Simulation summary

Compound & Space group & System & Functional & Remark & Result & experiment \\
\hline
CrNi5 & Cmmm & - & HSE06 & doubtful: the run may have ended in a false, metastable or unconverged electronic or spin state & lowest optical-branch frequency at the BZ center (negative for an imaginary mode) -203.2 cm^-1 & - \\
InAlPSb & Pmm2 & on the lattice of InGaPSb & PET-OMat-S (machine-learned potential) & - & lowest optical-branch frequency at the BZ center (negative for an imaginary mode) 34.90 cm^-1 & - \\
Lu$_2$C$_3$N$_6$ & R$\bar{3}$c & - & r²SCAN & - & lowest optical-branch frequency at the BZ center (negative for an imaginary mode) 52.03 cm^-1 & - \\
MoSi2-type Ti2Pd & I4/mmm & -3% biaxial strain in the (100) plane & HSE06 & - & lowest optical-branch frequency at the BZ center (negative for an imaginary mode) 159.2 cm^-1 & - \\
AgCuHgGeSe$_4$ & I$\bar{4}$ & -1% equibiaxial strain in (100) & r²SCAN & - & lowest optical-branch frequency at the BZ center (negative for an imaginary mode) 22.02 cm^-1 & - \\
wurtzite CdSe & - & +3.38% shear, axes [1$\bar{1}$00] and [0001] & r²SCAN & - & lowest optical-branch frequency at the BZ center (negative for an imaginary mode) 33.96 cm^-1; in-plane (⊥ c) lattice thermal conductivity at 300 K 7.215 W/m·K; c-axis component of the lattice thermal conductivity tensor at 300 K 7.407 W/m·K & CdSe (hexagonal, P63mc): thermal conductivity 6.9 W/(m K) (single crystal, along c, undoped); unstrained CdSe (hexagonal, point group 6mm, P63mc): thermal conductivity 6.2 W/(m K) (single crystal, in the basal plane, 293 K) \\
HfWCu & P4/nmm & - & PET-MAD-S 1.6 (machine-learned potential) & - & lowest optical-branch frequency at the BZ center (negative for an imaginary mode) 75.29 cm^-1 & - \\
TiV2SiC4 & P3m1 & - & PBEsol & - & lowest optical-branch frequency at the BZ center (negative for an imaginary mode) 81.64 cm^-1 & - \\
Kr & P6$_3$/mmc & pressure: 1 GPa & HSE06+D3 & - & lowest optical-branch frequency at the BZ center (negative for an imaginary mode) 28.87 cm^-1 & - \\
SrZnO$_2$ & R$\bar{3}$m & - & rigid-ion Morse (force field) & doubtful: it relaxed to a cell whose proportions differ from the given one's by over 8% & lowest optical-branch frequency at the BZ center (negative for an imaginary mode) -81.82 cm^-1 & - \\
W3S8O & Cmmm & at 2 GPa & HSE06 & - & lowest optical-branch frequency at the BZ center (negative for an imaginary mode) -525.0 cm^-1 & - \\
InGa4AlSb6 & P3m1 & - & PBEsol & - & lowest optical-branch frequency at the BZ center (negative for an imaginary mode) 25.42 cm^-1; orientation-averaged phonon thermal conductivity at 300 K 10.79 W/m·K; in-plane (⊥ c) lattice thermal conductivity at 300 K 12.41 W/m·K; orientation-averaged phonon thermal conductivity at 300 K for isotopically pure material 10.93 W/m·K & - \\
RbScO$_2$ & P6$_3$/mmc & ε_[1$\bar{1}$00] = +1%, uniaxial & PBEsol & - & lowest optical-branch frequency at the BZ center (negative for an imaginary mode) 69.68 cm^-1; one-third of the trace of the high-frequency dielectric tensor 4.123; long-wavelength index of refraction (isotropic average) 2.031 & - \\
AlPS$_4$ & I$\bar{4}$ & - & PET-OMAD-S (machine-learned potential) & - & lowest optical-branch frequency at the BZ center (negative for an imaginary mode) 95.58 cm^-1 & - \\
Nb$_2$PdSi$_2$ & Immm & - & PET-OMat-S (machine-learned potential) & - & lowest optical-branch frequency at the BZ center (negative for an imaginary mode) 101.8 cm^-1 & - \\
TiBr$_2$ & R3m & - & r²SCAN+D3(BJ) & - & lowest optical-branch frequency at the BZ center (negative for an imaginary mode) 123.5 cm^-1 & - \\